First-principles data

Within TPSS, CHf6N5 (space group C2/m) (uniaxial strain ∥ [100]: +1.6%) is found to have a density of states within about 0.4 eV of the Fermi level of 0.255 states/eV per atom.